{"compound": "gas-phase dissociative ionization e⁻ + AlHEt → AlEt + H⁺ + 2 e⁻", "method": "B2GP-PLYP-D3(BJ)//ωB97X-D3(BJ)", "remark": "not checked against measurements", "thermochemical reaction threshold ΔE(0 K) [eV]": 15.56}
{"compound": "the gas-phase dissociative electron attachment e⁻ + BMeCl → BMe + Cl⁻", "method": "B2GP-PLYP-D3(BJ)//ωB97X-D3(BJ)", "remark": "not checked against measurements", "thermochemical reaction threshold ΔE(0 K) [eV]": 0.61}
{"compound": "the gas-phase ion-pair formation e⁻ + HfH2F → HfH2⁺ + F⁻ + e⁻", "method": "ωB97M-V//ωB97X-D3(BJ)", "remark": "not checked against measurements; a structure keeps a stray imaginary mode", "thermochemical reaction threshold ΔE(0 K) [eV]": 10.76}
{"compound": "the gas-phase dissociative ionization e⁻ + Mg(tBu)Cl → Mg(tBu) + Cl⁺ + 2 e⁻", "method": "PBE0-D3(BJ)//ωB97X-D3(BJ)", "remark": "not checked against measurements", "thermochemical reaction threshold ΔE(0 K) [eV]": 17.62}
{"compound": "gas-phase dissociative ionization e⁻ + PtHMe3 → PtMe3⁺ + H + 2 e⁻", "method": "CCSD(T)//ωB97X-D3(BJ)", "remark": "not checked against measurements", "thermochemical reaction threshold ΔE(0 K) [eV]": 8.89}
{"compound": "gas-phase DEA reaction TiCl2Br2 + e⁻ → TiClBr2⁻ + Cl", "method": "r2SCAN-D4//ωB97X-D3(BJ)", "remark": "not checked against measurements", "thermochemical reaction threshold ΔE(0 K) [eV]": 2.17}
{"compound": "Cl-atom loss on electron ionization of gaseous TeCl3 (products: TeCl2⁺ + Cl + 2 e⁻)", "method": "r2SCAN-D4//ωB97X-D3(BJ)", "remark": "not checked against measurements", "thermochemical reaction threshold ΔE(0 K) [eV]": 10.56}
{"compound": "OH⁻ formation from gaseous Mg(OH)2 by electron-induced ion-pair dissociation, leaving Mg(OH)⁺", "method": "ωB97M-V//ωB97X-D3(BJ)", "remark": "not checked against measurements", "thermochemical reaction threshold ΔE(0 K) [eV]": 10.32}
{"compound": "gas-phase dissociative ionization e⁻ + Ru(EtCp)(CO) → Ru(EtCp) + CO⁺ + 2 e⁻", "method": "ωB97M-V//ωB97X-D3(BJ)", "remark": "not checked against measurements", "thermochemical reaction threshold ΔE(0 K) [eV]": 16.43}
{"compound": "the gas-phase dissociative electron attachment e⁻ + SnH2(NMe2)2 → SnH2(NMe2)⁻ + NMe2", "method": "r2SCAN-D4//ωB97X-D3(BJ)", "remark": "not checked against measurements", "thermochemical reaction threshold ΔE(0 K) [eV]": 0.33}
{"compound": "gas-phase ion-pair formation e⁻ + AlMe3(SMe2) → AlMe3⁻ + Me2S⁺ + e⁻", "method": "r2SCAN-D4//ωB97X-D3(BJ)", "remark": "not checked against measurements", "thermochemical reaction threshold ΔE(0 K) [eV]": 9.09}
{"compound": "Cl-atom loss on electron ionization of gaseous SnCl4(PH3) (products: SnCl3(PH3)⁺ + Cl + 2 e⁻)", "method": "B2GP-PLYP-D3(BJ)//ωB97X-D3(BJ)", "remark": "not checked against measurements", "thermochemical reaction threshold ΔE(0 K) [eV]": 10.30}
{"compound": "I-atom loss on electron ionization of gaseous CHBrI (products: CHBr⁺ + I + 2 e⁻)", "method": "CCSD(T)//ωB97X-D3(BJ)", "remark": "not checked against measurements", "thermochemical reaction threshold ΔE(0 K) [eV]": 11.30}
{"compound": "F-atom loss on electron ionization of gaseous ReO2F2 (products: ReO2F⁺ + F + 2 e⁻)", "method": "CCSD(T)//ωB97X-D3(BJ)", "remark": "not checked against measurements; some of this molecule's thresholds have a large triples correction", "thermochemical reaction threshold ΔE(0 K) [eV]": 14.27}
{"compound": "gas-phase dissociative ionization e⁻ + InEt2(hmds) → InEt2 + hmds⁺ (rearranged) + 2 e⁻", "system": "hmds: bis(trimethylsilyl)amido", "method": "PBE0-D3(BJ)//ωB97X-D3(BJ)", "remark": "not checked against measurements", "thermochemical reaction threshold ΔE(0 K) [eV]": 9.12}
{"compound": "gas-phase ion-pair formation e⁻ + InH2Ph → InHPh⁺ + H⁻ + e⁻", "method": "ωB97M-V//ωB97X-D3(BJ)", "remark": "not checked against measurements", "thermochemical reaction threshold ΔE(0 K) [eV]": 8.45}
{"compound": "gas-phase EI fragmentation pathway CHF2OCH3 + e⁻ → CH3OCHF + F⁺ + 2e⁻", "system": "parent molecule: difluoromethyl methyl ether", "method": "PBE0-D3(BJ)//ωB97X-D3(BJ)", "thermochemical reaction threshold ΔE(0 K) [eV]": 22.59}
{"compound": "gas-phase dissociative ionization e⁻ + GeH3(vinyl) → GeH2(vinyl)⁺ + H + 2 e⁻", "method": "ωB97M-V//ωB97X-D3(BJ)", "remark": "not checked against measurements", "thermochemical reaction threshold ΔE(0 K) [eV]": 10.57}
{"compound": "gas-phase dissociative electron attachment e⁻ + V(iPr)Cl3 → VCl3 + iPr⁻", "method": "r2SCAN-D4//ωB97X-D3(BJ)", "remark": "not checked against measurements", "thermochemical reaction threshold ΔE(0 K) [eV]": 2.19}
{"compound": "gas-phase ion-pair formation e⁻ + TaCl5(NMe3) → TaCl4(NMe3)⁺ + Cl⁻ + e⁻", "method": "PBE0-D3(BJ)//ωB97X-D3(BJ)", "remark": "not checked against measurements", "thermochemical reaction threshold ΔE(0 K) [eV]": 6.46}
{"compound": "the gas-phase ion-pair formation e⁻ + CrS3 → CrS2⁺ (rearranged) + S⁻ + e⁻", "method": "r2SCAN-D4//ωB97X-D3(BJ)", "remark": "not checked against measurements", "thermochemical reaction threshold ΔE(0 K) [eV]": 8.56}
{"compound": "gas-phase ion-pair dissociation e⁻ + CHF2CF2 → C2HF3⁺ + F⁻ + e⁻", "system": "parent molecule: 1,1,2,2-tetrafluoroethyl radical", "method": "ωB97M-V//ωB97X-D3(BJ)", "remark": "not checked against measurements", "thermochemical reaction threshold ΔE(0 K) [eV]": 9.02}
{"compound": "the gas-phase ion-pair formation e⁻ + ZrCp2Cl → ZrCpCl⁺ + Cp⁻ + e⁻", "method": "ωB97M-V//ωB97X-D3(BJ)", "remark": "not checked against measurements", "thermochemical reaction threshold ΔE(0 K) [eV]": 8.99}
{"compound": "gas-phase ion-pair formation e⁻ + Si(nPr)Cl2 → SiCl2⁻ + nPr⁺ (rearranged) + e⁻", "method": "ωB97M-V//ωB97X-D3(BJ)", "remark": "not checked against measurements", "thermochemical reaction threshold ΔE(0 K) [eV]": 7.79}
{"compound": "gas-phase ion-pair formation e⁻ + P(tBu)Cl2 → PCl2⁻ + tBu⁺ + e⁻", "method": "ωB97M-V//ωB97X-D3(BJ)", "remark": "not checked against measurements", "thermochemical reaction threshold ΔE(0 K) [eV]": 7.78}
{"compound": "gas-phase ion-pair dissociation e⁻ + IrOBr → IrBr⁺ + O⁻ + e⁻", "method": "ωB97M-V//ωB97X-D3(BJ)", "remark": "not checked against measurements; unsure, as CCSD(T) disagrees", "thermochemical reaction threshold ΔE(0 K) [eV]": 12.24}
{"compound": "the gas-phase dissociative ionization e⁻ + nBuNH2 → nBu + NH2⁺ + 2 e⁻", "system": "parent molecule: butylamine", "method": "r2SCAN-D4//ωB97X-D3(BJ)", "thermochemical reaction threshold ΔE(0 K) [eV]": 14.33}
{"compound": "gas-phase ion-pair formation e⁻ + GeH3(iBu) → GeH2(iBu)⁺ + H⁻ + e⁻", "method": "r2SCAN-D4//ωB97X-D3(BJ)", "remark": "not checked against measurements", "thermochemical reaction threshold ΔE(0 K) [eV]": 9.74}
{"compound": "gas-phase dissociative ionization e⁻ + Sb(vinyl)Cl2 → SbCl2⁺ + C2H3 + 2 e⁻", "method": "PBE0-D3(BJ)//ωB97X-D3(BJ)", "remark": "not checked against measurements", "thermochemical reaction threshold ΔE(0 K) [eV]": 11.08}
{"compound": "gas-phase ion-pair formation e⁻ + HfF4(SMe2) → HfF3(SMe2)⁺ + F⁻ + e⁻", "method": "r2SCAN-D4//ωB97X-D3(BJ)", "remark": "not checked against measurements", "thermochemical reaction threshold ΔE(0 K) [eV]": 9.35}
{"compound": "gas-phase DEA reaction AsClBr2 + e⁻ → AsBr2⁻ + Cl", "method": "ωB97M-V//ωB97X-D3(BJ)", "remark": "not checked against measurements; a ground state's spin is unsure", "thermochemical reaction threshold ΔE(0 K) [eV]": 1.18}
{"compound": "gas-phase dissociative ionization e⁻ + GaMeF → GaMe + F⁺ + 2 e⁻", "method": "B2GP-PLYP-D3(BJ)//ωB97X-D3(BJ)", "remark": "not checked against measurements", "thermochemical reaction threshold ΔE(0 K) [eV]": 21.42}